Simulation summary

In4N2PAs in Cm by PBEsol → density of states within about 0.4 eV of the Fermi energy 0.112 states/eV per atom
MAX-phase Mo$_{2}$GaC, Ag on the Mo site (AgMo), x_Ag = 6.25% by LDA → density of states within about 0.4 eV of the Fermi energy 0.559 states/eV per atom
Sr$_{3}$Au$_{2}$Al$_{7}$ in R$\bar{3}$m by rMS-RPBEl → density of states within about 0.4 eV of the Fermi energy 0.394 states/eV per atom
Mg$_{14}$MnBi in P$\bar{6}$m2, Ca on the Mg site (CaMg) (next to 2 Bi and 10 Mg), substituted fraction x = 1/42 by PBEsol → density of states within about 0.4 eV of the Fermi energy 0.495 states/eV per atom, spin polarization P close to the Fermi level -18.48 %, total spin moment per cell 10.35 μ_B, maximum site-projected spin moment 3.803 μ_B
rock-salt TaC, In on the Ta site (InTa), substituted fraction x = 1/27 by r2SCAN+SOC → density of states within about 0.4 eV of the Fermi energy 0.272 states/eV per atom
hexagonal ZrO by HSE06 → density of states within about 0.4 eV of the Fermi energy 0.026 states/eV per atom
rutile-type RuO$_{2}$, Co on the Ru site (CoRu), x_Co = 25% by HSE06 → density of states within about 0.4 eV of the Fermi energy 0.248 states/eV per atom
TaNiP in Pnma, neutral B interstitial, 24-atom cell by r2SCAN+SOC → density of states within about 0.4 eV of the Fermi energy 0.341 states/eV per atom
HfZr$_{3}$Ti$_{4}$N$_{8}$ in R3m, vanadium on the Ti site (site 3 of 4), x_V = 25% by r2SCAN+D3(BJ)-ATM+SOC → density of states within about 0.4 eV of the Fermi energy 0.442 states/eV per atom
CuGa$_{3}$Ge in P3$_{1}$21 by PBEsol → density of states within about 0.4 eV of the Fermi energy 0.326 states/eV per atom, mixing energy relative to CuGe$_{4}$ and CuGa$_{4}$ in the P3121 structure -23.56 meV/atom
Mg$_{4}$Pd$_{5}$Au$_{4}$ in C2/m by PBEsol → density of states within about 0.4 eV of the Fermi energy 0.355 states/eV per atom, Voigt–Reuss–Hill shear modulus 44.03 GPa, Young's modulus (Voigt–Reuss–Hill average) 118.8 GPa, Poisson's ratio (Voigt–Reuss–Hill average) 0.349
BaCu$_{2}$P$_{4}$ in I4/mmm by LDA → density of states within about 0.4 eV of the Fermi energy 0.340 states/eV per atom
B2 PdCu in Pm-3m, Ta substituting for Cu, 1 in 16 by HSE06 → density of states within about 0.4 eV of the Fermi energy 0.200 states/eV per atom
In3AlPSb3 in R3m, Bi substituting for Sb (next to 1 Al and 3 In), 8.33% Bi by r2SCAN → density of states within about 0.4 eV of the Fermi energy 0.054 states/eV per atom
Sc$_{8}$CS$_{4}$ in R$\bar{3}$m by HSE12s → density of states within about 0.4 eV of the Fermi energy 0.442 states/eV per atom, Voigt–Reuss–Hill shear modulus 55.13 GPa, Young's modulus (Voigt–Reuss–Hill average) 137.5 GPa, elastic stiffness constant C$_{11}$ 159.5 GPa, elastic stiffness constant C$_{12}$ 58.23 GPa, elastic stiffness constant C$_{13}$ 51.10 GPa
Rh$_{2}$Ni$_{2}$AsP in P4mm by OFR2 (remark: doubtful: the average over energy may be far from the value at the Fermi level itself, and can even change the other way) → density of states within about 0.4 eV of the Fermi energy 0.227 states/eV per atom
TiSi$_{2}$ in C2/c, Nb on the Ti site (NbTi), substituted fraction x = 1/10 by HSE03 → density of states within about 0.4 eV of the Fermi energy 0.249 states/eV per atom
Ag$_{8}$SbAs$_{2}$ in C2/m by r2SCAN → density of states within about 0.4 eV of the Fermi energy 0.223 states/eV per atom
Hf$_{2}$TaS$_{3}$Se$_{3}$, vanadium on the Ta site in a sheet, x_V = 25% by r2SCAN → density of states within about 0.4 eV of the Fermi energy 0.326 states/eV per atom, spin polarization P close to the Fermi level -1.26 %, total spin moment per cell 2.097 μ_B, maximum site-projected spin moment 2.255 μ_B
MoReSn$_{2}$S$_{8}$ in P1, Sb on the Sn site (SbSn) (site 1 of 2), substituted fraction x = 1/6 by HISS → density of states within about 0.4 eV of the Fermi energy 0.177 states/eV per atom
Zr$_{2}$GaSb$_{3}$ in P$\bar{4}$m2 by SCAN+rVV10 → density of states within about 0.4 eV of the Fermi energy 0.359 states/eV per atom
Hf$_{5}$AgSn$_{3}$ in P6$_{3}$/mcm by r2SCAN → density of states within about 0.4 eV of the Fermi energy 0.636 states/eV per atom
TiRhCuAl in F$\bar{4}$3m, Si on the Al site (SiAl), substituted fraction x = 1/8 by HSE06 → density of states within about 0.4 eV of the Fermi energy 0.530 states/eV per atom
Ti2AlSn in P4/mmm, Hf substituting for Ti, 1 in 16 by PBEsol → density of states within about 0.4 eV of the Fermi energy 0.761 states/eV per atom
LaThPt$_{4}$Si$_{4}$ in C2/m, As on the Si site (AsSi) (site 2 of 2), substituted fraction x = 1/12 by HSE06 → density of states within about 0.4 eV of the Fermi energy 0.295 states/eV per atom
NbS in P$\bar{3}$m1, Mn on the Nb site (MnNb), substituted fraction x = 1/18 by SCAN+rVV10 → density of states within about 0.4 eV of the Fermi energy 0.545 states/eV per atom, spin polarization P close to the Fermi level -2.14 %, total spin moment per cell 4.041 μ_B, maximum site-projected spin moment 3.848 μ_B
D022 TiAl$_{3}$, Sb on the Al site (SbAl) (site 1 of 2), substituted fraction x = 1/27 by HSE06 → density of states within about 0.4 eV of the Fermi energy 0.294 states/eV per atom
Au8Ga3Sn2 in C2/m by HSE06 → density of states within about 0.4 eV of the Fermi energy 0.262 states/eV per atom
Cr$_{2}$GaC MAX phase by LDA → density of states within about 0.4 eV of the Fermi energy 0.901 states/eV per atom
1T-PdTe$_{2}$, I on the Te site (ITe), x_I = 16.7% by HSE06 → density of states within about 0.4 eV of the Fermi energy 0.435 states/eV per atom
CoAgCu3 in R3m by PBEsol → density of states within about 0.4 eV of the Fermi energy 0.610 states/eV per atom, spin polarization P close to the Fermi level -47.76 %, maximum site-projected spin moment 1.586 μ_B
B2 RuAl in Pm$\bar{3}$m, Be on the Al site (BeAl), x_Be = 12.5% by r2SCAN (remark: doubtful) → density of states within about 0.4 eV of the Fermi energy 0.792 states/eV per atom